Calculated properties

DFT (PBE) run on AsSbSTe2 (010) surface [C2/m], 8.1-Å-thick slab finished: surface formation energy = 0.11 J/m²
DFT-LDA run on In2SeS [P3m1], two-dimensional (2D) nanosheet, 3 ML (remark: doubtful) finished: E_vac − E_CBM = 5.30 eV
DFT-LDA run on LiSbSe2 [Cm], (010) surface, 11.2 Å film finished: surface formation energy = 0.29 J/m²
HSE06@PBE run on NaMgF3 [Pnma], (001) surface, 10.7 Å film finished: ionization potential = 9.81 eV
DFT (PBE) run on B3P2Sb (11-20) surface [P3m1], 8.5-Å-thick slab finished: mean distance to the closest neighbouring atom = 1.987 Å, separation of the film's two opposite outermost atomic planes = 7.894 Å, shortest interatomic contact = 1.910 Å
r2SCAN meta-GGA run on NiSi2 [Fm-3m], (111) surface, 18.7 Å film finished: E_vac − E_F = 4.63 eV [expt.: NiSi2 (Fm-3m): work function 5.03 eV]
PBE0@PBE run on rubidium fluorosulfite (001) surface [P21/m], 20.4-Å-thick slab finished: calculated minimum vertical band gap = 6.472 eV
DFT (PBE) run on defect chalcopyrite zinc indium selenide finished: Voigt–Reuss–Hill shear modulus = 16.89 GPa, Hill Young's modulus E_H = 42.37 GPa, C11 = 41.78 GPa, C12 = 23.24 GPa, C13 = 21.18 GPa, C33 = 44.25 GPa
PBE+D3(BJ) run on BiSbI6 [R3], two-dimensional (2D) nanosheet, 2 ML finished: mean distance to the closest neighbouring atom = 3.043 Å, distance between the outermost atomic planes = 10.49 Å, average interlayer distance d = 6.887 Å
PBE+D3(BJ) run on SbGaSe2Te [Cm] finished: electronic DOS in a window of about ±0.4 eV centered on the Fermi energy = 0.294 states/eV per atom
DFT (PBEsol) run on Ga5AlAs3Sb3 [R3], Pb substituting for Ga (site 3 of 3), 1 in 10 finished: substitution energy E_sub = 1.43 eV
DFT (PBEsol) run on beta-BaZn2P2, Ga atom occupying a Zn lattice site (Ga_Zn), 25% Ga-doped finished: electronic DOS in a window of about ±0.4 eV centered on the Fermi energy = 0.234 states/eV per atom